Simulation summary

| Crystal | Space group | Case | Theory | Remark | Result |
|---|---|---|---|---|---|
| Ca$_{2}$Rh$_{2}$In$_{7}$Sn | P1, no. 1 | two dopants in close proximity | DFT (PBEsol) | - | density of states within about 0.4 eV of the Fermi level 0.280 states/eV per atom |
| PdNi$_{2}$Sn$_{4}$ | P$\bar{1}$, no. 2 | - | r2SCAN meta-GGA | - | density of states within about 0.4 eV of the Fermi level 0.385 states/eV per atom |
| SrCa3Pd4Ag4 | Pmm2 | - | HSE12 | - | density of states within about 0.4 eV of the Fermi level 0.260 states/eV per atom; energy of mixing from CaPdAg and SrPdAg in the Imma structure 0.666 meV/atom |
| WRh$_{3}$ | P6$_{3}$/mmc, no. 194 | substitutional In impurity at the Rh site (In$_{\mathrm{Rh}}$), substitution level 1/18 | DFT (PBEsol) | doubtful: the average over energy may be far from the value at the Fermi level itself, and can even change the other way | density of states within about 0.4 eV of the Fermi level 0.699 states/eV per atom |
| BiIn3Sb2Te9 | P1 | neutral Bi-on-In antisite (site 1 of 3), 30-atom cell | rVV10 | - | density of states within about 0.4 eV of the Fermi level 0.290 states/eV per atom |
| Hf2Se3Te | Pm | - | rVV10 | - | density of states within about 0.4 eV of the Fermi level 0.147 states/eV per atom |
| CaAg$_{2}$Zn$_{2}$ | I4/mmm, no. 139 | neutral Zn monovacancy (V$_{\mathrm{Zn}}$), calculated in a cell of 25 atoms | r2SCAN meta-GGA | - | density of states within about 0.4 eV of the Fermi level 0.428 states/eV per atom |
| Zr$_{4}$SnS$_{8}$ | R$\bar{3}$m, no. 166 | neutral interstitial S (S$_{\mathrm{i}}$), calculated in a cell of 26 atoms | MS1 | - | density of states within about 0.4 eV of the Fermi level 0.379 states/eV per atom |
| BaSi2 | P6/mmm | Li substituting for Si, 1 in 24 | HSE06 hybrid DFT | - | density of states within about 0.4 eV of the Fermi level 0.363 states/eV per atom |
| LaRu$_{2}$In$_{2}$B | P4/mmm, no. 123 | - | vdW-DF3-opt2 | - | density of states within about 0.4 eV of the Fermi level 0.456 states/eV per atom |
| Pt$_{3}$Bi$_{4}$Te$_{2}$ | P31m, no. 157 | substitutional I impurity at the Te site (I$_{\mathrm{Te}}$), substitution level 1/6 | DFT-LDA | - | density of states within about 0.4 eV of the Fermi level 0.452 states/eV per atom |
| BaCo$_{2}$N$_{2}$ | I4/mcm, no. 140 | substitutional C impurity at the N site (C$_{\mathrm{N}}$), substitution level 1/12 | WC | - | density of states within about 0.4 eV of the Fermi level 0.337 states/eV per atom |